Simulation summary

1. DyCu3S3 (R-3, rhombohedral), temperature: 300, doping: 20: r2SCAN inertial (conductivity) effective mass at 300 K with 10²⁰ electrons/cm³ 0.82 m0, Fermi surface complexity factor at 300 K for an electron concentration of 10²⁰ cm⁻³ 3.6, n-type PF_max (300 K, τ = 10 fs) 13.8 μW/(cm K²), best-axis power factor S²σ at optimal electron doping at 300 K for a relaxation time of 10 fs 14.7 μW/(cm K²), peak σS² along the most favorable axis relative to σS² along the least favorable axis at equal n-type doping (300 K) 1.2, conductivity effective mass at a hole concentration of 10²⁰ cm⁻³ and 300 K 0.72 m0
2. SrCd2Sb2 (P-3m1, trigonal), temperature: 300, doping: 20: r2SCAN with spin-orbit coupling inertial (conductivity) effective mass at 300 K with 10²⁰ electrons/cm³ 0.19 m0, n-type PF_max (300 K, τ = 10 fs) 6.0 μW/(cm K²), best-axis power factor S²σ at optimal electron doping at 300 K for a relaxation time of 10 fs 8.9 μW/(cm K²), conductivity effective mass at a hole concentration of 10²⁰ cm⁻³ and 300 K 0.39 m0, p-type PF_max (300 K, τ = 10 fs) 4.5 μW/(cm K²), p-type PF_max (best axis, 300 K, τ = 10 fs) 5.3 μW/(cm K²)
3. LaMgGa (P-62m, hexagonal), temperature: 300, doping: 20: r2SCAN with spin-orbit coupling inertial (conductivity) effective mass at 300 K with 10²⁰ electrons/cm³ 0.40 m0, conductivity effective mass at a hole concentration of 10²⁰ cm⁻³ and 300 K 0.51 m0
4. Sr3Ga2As4 (C2/c), temperature: 300, doping: 20: r2SCAN with spin-orbit coupling inertial (conductivity) effective mass at 300 K with 10²⁰ electrons/cm³ 0.51 m0, n-type PF_max (300 K, τ = 10 fs) 6.3 μW/(cm K²), best-axis power factor S²σ at optimal electron doping at 300 K for a relaxation time of 10 fs 10.1 μW/(cm K²), conductivity effective mass at a hole concentration of 10²⁰ cm⁻³ and 300 K 0.50 m0, p-type PF_max (300 K, τ = 10 fs) 2.7 μW/(cm K²), p-type PF_max (best axis, 300 K, τ = 10 fs) 4.9 μW/(cm K²)